Simulation summary

| Crystal | Symmetry | System | Functional | Remark | Result |
|---|---|---|---|---|---|
| InGaZnO4 (amorphous, low density, 5.53 g/cm³) | - | Ga atom (bonded to 4 O; 3.94 Å from the defect) at an O vacancy holding two H (charge 0; as two H on metals; the missing O was bonded to 4 In; nearest metals In at 2.1 Å, In at 2.3 Å, In at 2.3 Å, In at 2.5 Å and Zn at 3.5 Å) | HSE06 on r2SCAN geometries | such values missed their lab check; a learned potential made the glass; the structure isn't a minimum in HSE06 | ⁷¹Ga quadrupole coupling C_Q (eQV_zz/h) -12.4 MHz |
| Ir_3 on low-temperature (α) cristobalite SiO2(101), 4.9 F·nm⁻² | - | lowest form found, unreacted with the surface | r2SCAN+rVV10 | this method missed its lab check; rests on an intact structure that is metastable against reacting with the surface | energy per metal atom referenced to the bulk phase of the metal 4.42 eV; per-atom atomisation energy of the adsorbed cluster into gas-phase atoms, leaving the clean slab 3.16 eV |
| selenium grain boundary diffusion in fcc silver at the Σ9 (221)[1-10] symmetric tilt GB | - | - | r2SCAN | this method missed its lab check | ΔE_seg (reference: most stable solute site in bulk Ag, negative = segregation favored) -0.33 eV |
| the reaction Zn(C2H5)F* → ZnF* + C2H5* on Rh(111) | - | - | RPBE//rev-vdW-DF2 | this method puts whole depositions too far uphill | reaction energy with each species adsorbed separately -0.54 eV |
| 6-layer stack of InSe in AbbA BccB AbbA BccB AbbA BccB stacking | - | sites lettered from the bottom, anions in capitals | r2SCAN+rVV10 | not checked against measurements | calculated VBM–CBM gap 1.05 eV |
| first transition state in the aqueous oxidation of the Ge-Si bond of Ge(SiH3)(OH)2-SiH3 (a cluster model of SiGe) by peracetic acid | - | 3 further explicit waters, etchant at 1 mol/L, multistep oxidation; at this point: Ge-O forms and 3 H transfers | B3LYP-D4/C-PCM | - | Ge–Si_LG distance (LG: leaving group) 2.398 Å; magnitude of the imaginary frequency ν‡ 193 cm-1; length of the forming Ge–O bond 2.669 Å; ∠(incoming group···central atom–leaving group) 83 deg |
| amorphous In-Ga oxide (In:Ga = 1:1) | - | Ga atom (neighbours O at 1.82, 1.86 and 1.96 Å; H at 1.61 Å; nearest metal Ga at 2.86 Å; 1.61 Å from the defect) at interstitial H (charge -1; as H on metal; nearest metals Ga at 1.6 Å, Ga at 2.0 Å, Ga at 2.8 Å, In at 3.2 Å and In at 3.2 Å) | r2SCAN | not checked against measurements; a learned potential made the glass; usually not the lowest form at this charge; without the cell's charged background, about 0.2 eV higher per unit of positive charge; with the core hole its sign may differ | Ga 1s binding energy shift in the initial-state approximation, relative to the Ga mean in the pristine film -0.07 eV; Ga 1s binding energy shift in the initial-state approximation, relative to the same atom without the defect -0.09 eV |
| cubic platinum dialuminide | Fm-3m, cubic | fluorite-type structure, in shear on (001) along [100], other stresses relaxed | r2SCAN | - | shear modulus G at small strain 50 GPa |
| H2 adsorbed on Ru(0001) precovered with 2.0 tmm per nm² | - | 1.02 nm² cell, tmm: trimethylenemethane | r2SCAN+rVV10//rev-vdW-DF2 | the same calculation in rev-vdW-DF2 missed its lab check on clean surfaces | E_ads (negative if bound) -0.57 eV |
| unsupported 6-cation-layer HfO2 (110) slab cleaved from the tetragonal P42/nmc phase | - | indexed on a 3.6 × 3.6 × 5.2 Å cell, with 2 × (O replaced by NH) on each face per 26 Å² cell | one-shot HSE06 on r2SCAN+rVV10 orbitals and geometries | not checked against measurements; it may have no barrier to the lower form; the bare film was held to its symmetry; only metastable | ΔE_rxn of the bare slab with NH3, evolving H2O, per O exchanged for NH (negative if exothermic) 0.944 eV |
| Mo(110) with its terrace covered by 0.9 F per nm² | - | etch step *Mo + *F → MoF(g) (the Mo is an adatom, and takes F from the terrace), 1.12 nm² cell | RPBE//r2SCAN+rVV10 | not checked against measurements; a higher saddle may lie on the way; the open-shell product is less sure | effective activation energy Ea,eff (largest uphill climb from any state to a later one, desorption included) 4.35 eV |
| ZrO2, polar orthorhombic phase (Pca21) | - | (001) film at -2% biaxial strain, uniform polarization reversal through the tetragonal structure | r2SCAN+rVV10 | - | mean anion–cation relative displacement 0.611 Å; average dynamical charge per anion along the switching path -2.04 e |
| otherwise H-covered 4H-SiC(000-1) with bilayer steps | - | reaction SiH3* → SiH2* + H* (decomposition of an adsorbed fragment; the group's H moves to a surface Si atom that is two bonds from its site) at two neighbouring atoms of a step's edge (Si-SiH3 and bare Si), 2.62 nm² cell | RPBE//r2SCAN+rVV10 | r2SCAN+rVV10 missed its lab check on barriers | energy barrier 0.52 eV; reverse barrier 0.53 eV |
| gaseous Y(iPr)Cl2 | - | - | PBE0-D3(BJ) | - | permanent electric dipole moment 4.37 D; HOMO energy, E_HOMO -6.53 eV; calculated HOMO/LUMO gap, ΔEH-L 4.40 eV; zero-point vibrational energy (ZPVE) 243.4 kJ/mol; standard entropy S° at 298 K 413 J/(mol K); ω of the strongest IR band (harmonic) 365 cm-1 |
| diffusion of the interstitial H along the Σ7 (321)[-111] symmetric tilt grain boundary in diamond-cubic Si | - | charge 0 | HSE06 | not checked against measurements | segregation energy with respect to the identical defect in bulk silicon (negative = favourable) -1.06 eV |
| bare C54 TiSi2(001) surface | - | pyridine adsorbed, 1.57 nm² cell, gas at 10 Pa | transition-state theory on rev-vdW-DF2//r2SCAN+rVV10 | not checked against measurements; the slab has a lower form | log10 θeq of the intact molecule at 250 °C, neglecting reactions -0.2 |
| first intermediate in the aqueous cleavage of the Si-N bond of Si(NHSiH3)2F-NHSiH3 (a cluster model of silicon nitride) by F⁻ | - | 3 further explicit waters, etchant at 1 mol/L, associative path; at this point: adduct | B3LYP-D4/C-PCM | - | Si–N_LG distance (LG: leaving group) 1.767 Å; new Si–O bond length 1.842 Å; bond angle between the newly attached and departing groups 92 deg |
| [Ag(H2O)4]⁺(aq) + C3H4N2(aq) ⇌ [Ag(C3H4N2)(H2O)2]⁺(aq) + 2 H2O | - | ligand, in any protonation state: imidazole | ωB97M-V/SMD//B3LYP-D4 with 12 explicit outer waters | this method missed its lab check; the method's mean absolute error on like measurements is 1.8 log units | common logarithm of the equilibrium binding constant at 25 °C 1.7; ΔG° of reaction at 25 °C -9.5 kJ/mol |
| planar-constrained hexagonal h-Ga0.75Sc0.25N with 16.7% of the cations replaced by B | - | stress-free, one quasi-random Ga28Sc12B8N48 cell | LDA | not checked against measurements | energy relative to the wurtzite phase 239.2 meV per formula unit |
| gaseous AlH(NMe3) | - | name: hydrido(trimethylamine)aluminium | ωB97X-D3(BJ) | - | Al Hirshfeld charge -0.02 e; Hirshfeld partial charge on the terminal hydrogen bound to the central aluminum -0.23 e; Hirshfeld charge on the trimethylamine ligand 0.25 e |
| anatase (titania) | - | nitrogen atom occupying an oxygen lattice site (N_O), charge 0, spin 1/2, about C2v symmetry | PBEsol on HSE06 geometries | this charge is never the stable one | total spin-up minus spin-down population of the N atoms 0.72 electrons; total spin-up minus spin-down population of the O atoms 0.30 electrons; total spin-up minus spin-down population of the Ti atoms -0.02 electrons |
| aqueous conversion of [Ru(C2H3O2)2(H2O)4]⁺ (octahedral, doublet, ligand bound by 2 carboxyl O) to [Ru(C2H3O2)2(H2O)3]⁺ (octahedral, doublet, ligand bound by 3 carboxyl O) | - | balanced by liquid water; ligand, in any protonation state: acetate | PBE0-D3(BJ)/SMD//B3LYP-D4 with no outer waters | not checked against measurements | standard Gibbs energy change (ΔG°, 25 °C) 11.7 kJ/mol |
| uncovered (111) face of CoSi2 with a terminal silicon–cobalt–silicon trilayer | - | O atom (bonded to H and C; donating an H bond to O) of intact adsorbed hexafluoroacetylacetone (enol), coverage 0.91 per nm² | PBEsol ΔSCF on r2SCAN+rVV10 geometries | its lab check passed, but had no case like this | O 1s binding energy (referenced to the Fermi level, calibrated to one measured line) 532.20 eV |
| 2H-MoS2 | P63/mmc | interstitial Ru | r2SCAN+rVV10 with HSE06 band edges | a lower state may be missing; less sure for a partly filled d or f shell | E(2+/0) - E_VBM 0.41 eV; E_CBM - E(2+/0) 1.07 eV; E(0/−) - E_VBM 0.82 eV; E_CBM - E(0/−) 0.66 eV |
| MnP-type platinum monogermanide | Pnma, orthorhombic | r2SCAN structure, axes b < a < c | LAK | - | G/A (ballistic) across (111) 0.425 ×10¹⁵ S/m² |
| N-covered Cu(110) at a coverage of 8.4 N atoms/nm², starting from the clean surface | - | 0.72 nm² cell | r2SCAN+rVV10 | a rebuilt layer, which a real surface needn't reach | average Bader charge on added N atoms coordinated to 4 Cu -1.20 e; average N–Cu distance for added N with 4 bonded Cu neighbours 1.826 Å |
| isolated slab with 4 metal-atom layers built from bulk ferroelectric Pca21 Hf0.5Zr0.5O2 in the (100) orientation | - | polar axis c, Hf and Zr in alternate planes, with 2 H2O taken up on each face per 26 Å² cell | r2SCAN+rVV10 | not checked against measurements | interlayer separation Δz between cation planes 1 and 2 (plane 1 at the positive polar surface) 2.629 Å; interlayer separation Δz between cation planes 2 and 3 (plane 1 at the positive polar surface) 2.627 Å; interlayer separation Δz between cation planes 3 and 4 (plane 1 at the positive polar surface) 2.647 Å |
| P42/nmc-phase Hf0.5Zr0.5O2 with 3.12% Al and 3.12% Sc cation substitution, compensated by vacancies on 1.56% of the O sites | - | stress-free, one quasi-random Hf15Zr15AlScO63 cell | r2SCAN+rVV10 | not checked against measurements; the tetragonal cell is distorted, and is tetragonal only on average | average ion-clamped dielectric constant ε∞ 4.84 |
| the aqueous cleavage of the Sn-O bond of Sn(OH)3-OSn(OH)3 (a cluster model of SnO2) by OH⁻ | - | no further explicit waters, etchant at 1 mol/L, hydrolysis | LC-ωPBE-D3(BJ)/SMD//B3LYP-D4 | this method missed its lab check; the change with temperature is unreliable; the metal has fewer neighbors than in many solids, so may react far more easily than its film; the metal may hold too few waters; with so few waters the separated reactants lie too high, so the etchant seems too reactive; ωB97M-V's barriers on metals are below measured ones; forms with a further bridge, which can be much lower, were left out | log10 of the reaction rate per bond in 1/s from the Eyring equation at 80 °C with 1 M etchant -2.3 |
| amorphous In-Zn mixed oxide with a molar In-to-Zn ratio of 1:5 | - | O atom (bonded to 1 In and 3 Zn; 3.94 Å from the defect) at interstitial H (charge -1; as a hydroxyl; nearest metals Zn at 2.3 Å, Zn at 2.3 Å, Zn at 2.6 Å, Zn at 2.7 Å and Zn at 2.9 Å) | HSE06 on r2SCAN geometries | such values missed their lab check; a learned potential made the glass; it may ionize in a larger cell; metals trap two of the electrons, and in HSE06 such forms are almost never as stable as charge +1 | nuclear quadrupole coupling constant C_Q of ¹⁷O 2.76 MHz |
| reaction Al(C2H5)(EtCp)* → Al(EtCp)* + C2H5* on Al-terminated RuAl(100) | - | - | rev-vdW-DF2 | this method missed its lab check | activation energy from the adsorbed reactant 0.64 eV |
| adsorbate-free Co (0001) facet | - | C atom (in C7H10Pt; bonded to 3 H and Pt) of reacted Pt(MeCp)Me3 (split into C7H10Pt (on Co) and 2 × CH3 (on Co)), coverage 1.19 per nm² | r2SCAN on r2SCAN+rVV10 geometries | other products may be lower | Q_Bader of C (ground state) -0.16 e; net Bader charge of the core-ionized carbon atom, core-hole charge included -1.07 e; change in adsorbate Bader electron population from the ground state to the core-hole state (overestimates electron transfer) 0.87 |